We ran r2SCAN+rVV10 on the coincidence interface of Ru(0001) with Al-terminated α-Al2O3(0001) (3:1 supercell match, relative rotation 30°, with the strain (-1.6% and -1.6%) applied to Al2O3) (remark: not checked against measurements; an idealized interface; its electronic or magnetic state is unsure) and found that its work of cleaving inside the Ru, leaving its interfacial layer attached is 6.69 J/m². We ran r2SCAN+rVV10 on the coincidence interface of Ru(0001) with Ta-terminated WC-type TaN(0001) (matched at 16:13 surface cells, rotated by 13.9°, TaN strained by 2.2% and 2.2%) (remark: not checked against measurements; an idealized interface) and found that its work of cleaving inside the Ru, leaving its interfacial layer attached is 5.68 J/m². We ran r2SCAN+rVV10 on the coincidence interface of Ru(0001) with TiN(001) (16:11 supercell match, relative rotation 4.3°, with the strain (3.1% and -0.2%) applied to TiN) (remark: not checked against measurements; an idealized interface) and found that its work of cleaving inside the Ru, leaving its interfacial layer attached is 5.78 J/m². We ran r²SCAN on the coincidence interface of Ru(0001) with N-terminated wurtzite AlN(000-1) (4:3 supercell match, relative rotation 30°, with the strain (0.5% and 0.5%) applied to AlN) (remark: not checked against measurements; an idealized interface; its electronic or magnetic state is unsure) and found that its work of cleaving inside the Ru, leaving its interfacial layer attached is 5.36 J/m². We ran RPBE on the coincidence interface of Ru(0001) with Ti(0001) (coincidence lattice with 16:13 surface cells, θ = 13.9°, ε(Ti) = 2.2%, 2.2%) (remark: not checked against measurements; an idealized interface) and found that its work of cleaving inside the Ru, leaving its interfacial layer attached is 3.63 J/m².